Simulation summary

transition-state theory on HSE06-D3(BJ)//r²SCAN+rVV10 gives tricarbonyl(trimethylenemethane)ruthenium adsorbed on a full inhibitor layer of butanal (bound by butanal → C4H8O*; 0.9 per nm²) on a-Si$_{3}$N$_{4}$ with 4.3 NH$_{2}$/nm² and 4.3 NH/nm² (1.16 nm² surface unit cell, gas-phase pressure of 10 Pa) (remark: not checked against measurements; one patch of a glass that a learned potential made; the slab has a lower form; with estimated vibrations) a log₁₀ of the equilibrium fractional surface coverage of the undissociated molecule at 250 °C, reactions excluded of -6.6.
PBEsol (partly with r²SCAN force constants) + T-matrix and Boltzmann transport gives interstitial Fe in ZnInGaO4 [R3m] (ordered model, charge +3, 5 unpaired electrons, no free-carrier scattering, averaged over directions) (remark: the same calculation in r2SCAN missed its lab check on dopants that give free carriers; the defect's scattering is probably a little low; leaves out scattering by the defect's spin or reorientation; the real, disordered material conducts heat much less well) a phononic thermal conductivity at 300 K with 1 × 10¹⁷ defects per cubic centimeter of 23.2 W m⁻¹ K⁻¹, a 300 K lattice thermal conductivity at a defect density of 1E18 cm-3 of 23.0 W m⁻¹ K⁻¹, a κ$_{L}$ at 300 K with 1 × 10¹⁹ defects/cm³ of 21.3 W m⁻¹ K⁻¹, a lattice thermal conductivity κ$_{L}$ (300 K, 1e20 defects/cm³) of 15.0 W m⁻¹ K⁻¹ and a phonon heat conductivity for 1 × 10²¹ defects per cubic centimeter at 300 K of 7.49 W m⁻¹ K⁻¹.